crystal & case & method & result \\
\hline
protonolysis reaction MoO$_2$I$_2$(g) + CH$_3$OH(g) → MoO$_2$(CH$_3$O)I(g) + HI(g) & - & ωB97X-D3(BJ) & length of the first reactant's molybdenum–iodine bond undergoing reaction 2.57 angstrom; Mayer bond order in reactant 1 of the Mo–I bond involved in the reaction 1.12; q(Mo) (Hirshfeld, reactant 1) 0.75 e; reacting H-O bond distance in reactant 2 0.96 angstrom; Mayer bond order (MBO) of the reactive H–O bond in the second reactant 0.98 \\
the gas-phase ligand exchange MoOCl4 + SiH2I2 → MoOCl3I + SiH2ClI & - & ωB97X-D3(BJ) & r(Mo–I) for the bond formed in the first product 2.63 angstrom; Mayer bond order of the first product's new molybdenum–iodine bond 1.18; Hirshfeld stockholder charge on the first product's molybdenum atom 0.76 e; Si-Cl bond length in the second product (bond formed by the reaction) 2.04 angstrom; MBO of the newly formed Si–Cl bond in product 2 1.18; Si Hirshfeld charge (product 2) 0.30 e \\
intermediate in the insertion channel leading to MoO$_2$(SiF$_2$I)I in the gas-phase MoO$_2$I$_2$ + SiF$_2$ reaction & singlet, with both the old and the new bonds & ωB97X-D3(BJ) & molybdenum–iodine distance for the bond that the reaction cleaves 2.91 angstrom; Mo–I Mayer BO (bond cleaved in the reaction) 0.57; r(Mo–Si) for the bond made in the reaction 2.49 angstrom; molybdenum-silicon bond order from Mayer analysis for the bond that the reaction forms 0.87; r(Si–I) for the bond made in the reaction 2.48 angstrom; silicon-iodine bond order from Mayer analysis for the bond that the reaction forms 0.92 \\
first-order saddle point on the gas-phase ligand-exchange pathway from MoO$_2$I$_2$ + Si$_2$H$_6$ to MoH(O)$_2$I + SiH$_3$SiH$_2$I & singlet path & ωB97X-D3(BJ) & length of the Mo-I bond being cleaved 2.79 angstrom; MBO of the breaking Mo–I bond 0.72; length of the Si-H bond being cleaved 1.76 angstrom; MBO of the breaking Si–H bond 0.34; r_Mo–H (forming bond) 1.76 angstrom; Mayer bond order (MBO) of the Mo–H bond being formed 0.54 \\